DFT results

1. VMoCrMn [F-43m, #216]: r2SCAN Drude plasma energy ħΩ_p 4.29 eV, rms electron group velocity at EF 3.75 ×10⁵ m/s, ρ0λ product 11.3 ×10⁻¹⁶ Ω m², transport spin polarization Pt -13 %
2. LaAgSb [P6_3/mmc, #194]: r2SCAN+rVV10 Drude plasma energy ħΩ_p 0.94 eV, rms electron group velocity at EF 3.24 ×10⁵ m/s, ρ0λ product 196 ×10⁻¹⁶ Ω m², min. plasma freq. 0.90 eV, highest plasma frequency ωp in any direction 0.96 eV, resistivity–mean free path product along the best axis 195 ×10⁻¹⁶ Ω m²
3. LaMgBi3 [Pbcm]: r2SCAN+rVV10 Drude plasma energy ħΩ_p 3.40 eV, rms electron group velocity at EF 5.23 ×10⁵ m/s, ρ0λ product 27.7 ×10⁻¹⁶ Ω m², min. plasma freq. 1.31 eV, highest plasma frequency ωp in any direction 4.71 eV, resistivity–mean free path product along the best axis 17.7 ×10⁻¹⁶ Ω m²
4. HfPt7Si2 [I4/mmm, #139]: r2SCAN Drude plasma energy ħΩ_p 4.57 eV, rms electron group velocity at EF 7.59 ×10⁵ m/s, ρ0λ product 19.4 ×10⁻¹⁶ Ω m², min. plasma freq. 4.04 eV, highest plasma frequency ωp in any direction 4.81 eV, resistivity–mean free path product along the best axis 18.2 ×10⁻¹⁶ Ω m²
5. MoAl3 [C2/m]: r2SCAN Drude plasma energy ħΩ_p 0.43 eV, rms electron group velocity at EF 2.26 ×10⁵ m/s, ρ0λ product 691 ×10⁻¹⁶ Ω m², min. plasma freq. 0.30 eV, highest plasma frequency ωp in any direction 0.51 eV, resistivity–mean free path product along the best axis 561 ×10⁻¹⁶ Ω m²
6. Cu3AsO4 [P-43m, #215]: r2SCAN Drude plasma energy ħΩ_p 1.53 eV, rms electron group velocity at EF 1.86 ×10⁵ m/s, ρ0λ product 56.3 ×10⁻¹⁶ Ω m²
7. Ti6BN3 [P2_1/m, #11]: r2SCAN Drude plasma energy ħΩ_p 2.15 eV, rms electron group velocity at EF 2.01 ×10⁵ m/s, ρ0λ product 23.7 ×10⁻¹⁶ Ω m², min. plasma freq. 1.37 eV, highest plasma frequency ωp in any direction 3.03 eV, resistivity–mean free path product along the best axis 13.1 ×10⁻¹⁶ Ω m²
8. Zr2TiNiPd3As4 [Pm, #6]: r2SCAN Drude plasma energy ħΩ_p 0.96 eV, rms electron group velocity at EF 2.45 ×10⁵ m/s, ρ0λ product 139 ×10⁻¹⁶ Ω m², min. plasma freq. 0.77 eV, highest plasma frequency ωp in any direction 1.06 eV, resistivity–mean free path product along the best axis 107 ×10⁻¹⁶ Ω m²
9. La2Ir2In [C2/c, #15]: r2SCAN Drude plasma energy ħΩ_p 2.26 eV, rms electron group velocity at EF 2.84 ×10⁵ m/s, ρ0λ product 30.3 ×10⁻¹⁶ Ω m², min. plasma freq. 2.09 eV, highest plasma frequency ωp in any direction 2.52 eV, resistivity–mean free path product along the best axis 26.4 ×10⁻¹⁶ Ω m²
10. Y2Pd5Pt5 [Pmmm, #47]: r2SCAN Drude plasma energy ħΩ_p 4.61 eV, rms electron group velocity at EF 4.31 ×10⁵ m/s, ρ0λ product 11.3 ×10⁻¹⁶ Ω m², min. plasma freq. 3.86 eV, highest plasma frequency ωp in any direction 5.23 eV, resistivity–mean free path product along the best axis 8.36 ×10⁻¹⁶ Ω m²
11. Ca5Au4Bi [P4/mmm, #123]: r2SCAN Drude plasma energy ħΩ_p 5.70 eV, rms electron group velocity at EF 7.20 ×10⁵ m/s, ρ0λ product 12.2 ×10⁻¹⁶ Ω m², min. plasma freq. 3.59 eV, highest plasma frequency ωp in any direction 6.50 eV, resistivity–mean free path product along the best axis 9.47 ×10⁻¹⁶ Ω m²
12. TaWPd6 [Pmm2]: r2SCAN Drude plasma energy ħΩ_p 3.64 eV, rms electron group velocity at EF 3.77 ×10⁵ m/s, ρ0λ product 15.6 ×10⁻¹⁶ Ω m², min. plasma freq. 2.67 eV, highest plasma frequency ωp in any direction 4.85 eV, resistivity–mean free path product along the best axis 8.82 ×10⁻¹⁶ Ω m²
13. PdAuAl4 [P4/mmm, #123]: r2SCAN Drude plasma energy ħΩ_p 7.65 eV, rms electron group velocity at EF 11.1 ×10⁵ m/s, ρ0λ product 9.64 ×10⁻¹⁶ Ω m², min. plasma freq. 7.25 eV, highest plasma frequency ωp in any direction 7.85 eV, resistivity–mean free path product along the best axis 9.12 ×10⁻¹⁶ Ω m²
14. VGe2 [P6_222, #180]: r2SCAN Drude plasma energy ħΩ_p 2.77 eV, rms electron group velocity at EF 3.45 ×10⁵ m/s, ρ0λ product 26.1 ×10⁻¹⁶ Ω m², min. plasma freq. 2.64 eV, highest plasma frequency ωp in any direction 3.03 eV, resistivity–mean free path product along the best axis 23.9 ×10⁻¹⁶ Ω m²
15. NbMnP [P-62m, #189]: r2SCAN Drude plasma energy ħΩ_p 2.44 eV, rms electron group velocity at EF 2.66 ×10⁵ m/s, ρ0λ product 23.6 ×10⁻¹⁶ Ω m², min. plasma freq. 2.21 eV, highest plasma frequency ωp in any direction 2.84 eV, resistivity–mean free path product along the best axis 17.6 ×10⁻¹⁶ Ω m²
16. SrIn2 [Imma, #74]: r2SCAN Drude plasma energy ħΩ_p 2.95 eV, rms electron group velocity at EF 6.00 ×10⁵ m/s, ρ0λ product 36.4 ×10⁻¹⁶ Ω m², min. plasma freq. 2.34 eV, highest plasma frequency ωp in any direction 3.53 eV, resistivity–mean free path product along the best axis 27.2 ×10⁻¹⁶ Ω m²
17. PaZrCo2 [Amm2, #38]: r2SCAN Drude plasma energy ħΩ_p 3.29 eV, rms electron group velocity at EF 3.11 ×10⁵ m/s, ρ0λ product 15.5 ×10⁻¹⁶ Ω m², min. plasma freq. 2.88 eV, highest plasma frequency ωp in any direction 3.79 eV, resistivity–mean free path product along the best axis 12.5 ×10⁻¹⁶ Ω m²
18. CaMg [Pm-3m, #221]: r2SCAN Drude plasma energy ħΩ_p 6.14 eV, rms electron group velocity at EF 7.63 ×10⁵ m/s, ρ0λ product 10.6 ×10⁻¹⁶ Ω m²
19. Fe3Ni2Pd2 [Cmmm, #65]: r2SCAN Drude plasma energy ħΩ_p 5.75 eV, rms electron group velocity at EF 5.11 ×10⁵ m/s, ρ0λ product 9.61 ×10⁻¹⁶ Ω m², min. plasma freq. 4.85 eV, highest plasma frequency ωp in any direction 6.39 eV, resistivity–mean free path product along the best axis 7.13 ×10⁻¹⁶ Ω m²
20. ZrCoB4 [Pbam, #55]: r2SCAN Drude plasma energy ħΩ_p 2.87 eV, rms electron group velocity at EF 2.98 ×10⁵ m/s, ρ0λ product 19.2 ×10⁻¹⁶ Ω m², min. plasma freq. 2.27 eV, highest plasma frequency ωp in any direction 3.33 eV, resistivity–mean free path product along the best axis 14.6 ×10⁻¹⁶ Ω m²
21. PtTe5 [C2/m]: r2SCAN+rVV10 Drude plasma energy ħΩ_p 4.74 eV, rms electron group velocity at EF 8.97 ×10⁵ m/s, ρ0λ product 21.2 ×10⁻¹⁶ Ω m², min. plasma freq. 2.70 eV, highest plasma frequency ωp in any direction 7.18 eV, resistivity–mean free path product along the best axis 10.1 ×10⁻¹⁶ Ω m²
22. Ta4Ni2C [Fd-3m, #227]: r2SCAN Drude plasma energy ħΩ_p 1.72 eV, rms electron group velocity at EF 1.34 ×10⁵ m/s, ρ0λ product 26.0 ×10⁻¹⁶ Ω m²
23. La4Mn3Sb8 [I-42m, #121]: r2SCAN+rVV10 Drude plasma energy ħΩ_p 3.26 eV, rms electron group velocity at EF 5.94 ×10⁵ m/s, ρ0λ product 32.3 ×10⁻¹⁶ Ω m², min. plasma freq. 0.92 eV, highest plasma frequency ωp in any direction 3.94 eV, resistivity–mean free path product along the best axis 22.9 ×10⁻¹⁶ Ω m²
24. YPd3As2 [P-3m1, #164]: r2SCAN Drude plasma energy ħΩ_p 5.11 eV, rms electron group velocity at EF 5.95 ×10⁵ m/s, ρ0λ product 11.8 ×10⁻¹⁶ Ω m², min. plasma freq. 4.60 eV, highest plasma frequency ωp in any direction 5.35 eV, resistivity–mean free path product along the best axis 10.5 ×10⁻¹⁶ Ω m²